Calculated properties

compound	symmetry	case	theory	ΔH_f [eV/atom]	measured
germanium-I	-	non-spin-polarized	DFT-r2SCAN	0.00	-
Hf8Zr8CN15	R3m	no spin	DFT-r2SCAN	-1.88	-
HfFe31Pd32	I4/mmm	-	DFT-r2SCAN	-0.14	-
Cu4Rh3Sb(SO4)8	C2/m	-	DFT-HSE06	-1.14	-
CePd3Se4	Pm-3n	-	r²SCAN+rVV10	-0.95	-
Ta4Al2C	Fd-3m	-	DFT-r2SCAN	-0.43	-
WMoO6	Amm2	-	DFT-r2SCAN	-2.17	-
Zr2Zn2Al	I4/mmm	-	DFT-r2SCAN	-0.36	-
NaSmTe2	R-3m	-	r²SCAN+rVV10	-1.58	-
GdMnGe	P4/nmm	-	DFT-r2SCAN	-0.70	-
Pd5Te6	C2/m	-	r²SCAN+rVV10	-0.29	-
La2NiSi	Amm2	-	DFT-r2SCAN	-0.57	-
cadmium diarsenide (CdAs2)	I4_122	-	DFT-r2SCAN	-0.15	formation enthalpy = -4.2 kcal/mol (298 K)
NdPtAl	Pnma	-	DFT-r2SCAN	-1.15	-
ordered AuAlTe1.5Se0.5	C2	-	r²SCAN+rVV10	-0.35	-
PrB2O4Cl	P-1	-	DFT-HSE06	-2.80	-
Sc4HfN5	Immm	-	DFT-PBEsol	-2.10	-
Ti4Ge3Si	P21/m	-	DFT-r2SCAN	-0.66	-
YSBr	Pmmn	-	r²SCAN+rVV10	-2.30	-
BiGeTe3	P-31m	-	HSE06+D3	-0.17	-
Ni4Cu4Zn	I4/mmm	-	DFT-r2SCAN	-0.01	-
Zr4NbNi4P4	I4/m	-	DFT-r2SCAN	-1.13	-
Mg16OS15	I-43m	-	r²SCANh	-1.72	-
SrMg2As2	P-3m1	-	DFT-r2SCAN	-1.16	-